formula, system, theory, remark, result
gas-phase reaction CH2Br2 → CH2Br + Br, -, a collision-limit estimate on CCSD(T)//PBE0-D3(BJ), not checked against measurements, log10 of an upper bound on the high-pressure rate constant in s⁻¹ at 200 °C -12.5; log10 of an upper bound on the high-pressure rate constant in s⁻¹ at 300 °C -7.3; log10 of an upper bound on the high-pressure rate constant in s⁻¹ at 400 °C -3.7
melt-quenched amorphous InGaZnO₄ (quench rate 270 K/ps), "O atom (bonded to 2 In and 1 Ga at 1.84 to 2.19 Å), quenched structure 3, no defects", r2SCAN with semicore states, such values missed their lab check; a learned potential made the glass, C_Q(¹⁷O) 4.15 MHz
the aqueous equilibrium [Ni(H2O)6]²⁺ + NO2⁻ ⇌ [Ni(NO2)(H2O)4]⁺ + 2 H2O, "ligand, in any protonation state: nitrite", LC-ωPBE-D3(BJ)/SMD//B3LYP-D4 with no outer waters, the same calculation in ωB97M-V/SMD missed its lab check; the method's mean absolute error on like measurements is 8.8 log units, common logarithm of the equilibrium binding constant at 25 °C 5.1
a-ZrO₂ dielectric layer contacted on both sides by TiN(001), -, r2SCAN meta-GGA, one small model of the interface, areal Bader electron transfer to the metal gate (positive = gate gains electrons) -1.22 per nm²
Si vacancy on Pt-terminated I4/mmm Pt2Si(101), "unreconstructed surface, lowest-energy termination", r2SCAN meta-GGA, not checked against measurements; a lower path may exist; this ideal face wouldn't be stable in equilibrium, "harmonic TST attempt frequency for the hop across [010] 96 THz; modulus of the imaginary normal-mode frequency at the saddle-point configuration, across [010] 3.6 THz"
ferroelectric o-phase (Pca21) Hf₀.₅Zr₀.₅O₂ (001) layer between two grounded W (110) contacts, "8 cation planes thick, ordered alloy, bcc W strained to fit the film, abrupt single-domain model, polarization counted from cubic fluorite, with Ti in place of all the outermost cations at its top interface", LDA on r2SCAN+rVV10 geometries, not checked against measurements, change in mean electron barrier of both interfaces on polarization reversal (P_up − P_down) -0.06 eV; areal energy difference ΔE/A (polarised up minus polarised down) -0.60 J/m²
a shorted capacitor of tetragonal (P4mm) PbTiO3 (001) between Pt(001) electrodes, "17 cation planes thick, ending in TiO2, fcc Pt strained to fit the film, abrupt single-domain model, with Sn in place of all the outermost cations at its top interface, at the bottom electrode", spin-polarized r2SCAN+rVV10 on geometries relaxed without spin, "the same calculation in r2SCAN+rVV10 missed its lab check; carriers spilled into the film in r2SCAN+rVV10, so barriers and fields reflect a pinned band edge, not the interface; includes any change in the interface's bonding", n-type SBH difference between polarization states (away from minus toward the electrode) 0.71 eV
gas-phase reaction Ta(OMe)5 → TaH(OMe)4 + HCHO, -, ωB97M-V//PBE0-D3(BJ), not checked against measurements, 298 K reaction enthalpy 213.0 kJ/mol; Gibbs free energy of reaction at 298 K and 1 bar 167 kJ/mol; Gibbs free energy of reaction at 500 K and 1 bar 134 kJ/mol; Gibbs free energy of reaction at 700 K and 1 bar 103 kJ/mol